Calculated properties

rock-salt ZrSe
functional: PBEsol
mass density: 7.112 g/cm³
mean nearest-neighbour (NN) spacing: 2.708 Å
a-axis length: 5.417 Å
average nearest-neighbor distance at the 6-coordinate Zr site: 2.708 Å

rhombohedral CaCo4O8 [R-3m], +2% uniaxial deformation along [0001]
functional: PBEsol
remark: doubtful
density of electronic states g(E) within roughly 0.4 eV on either side of the Fermi level: 0.570 states/eV per atom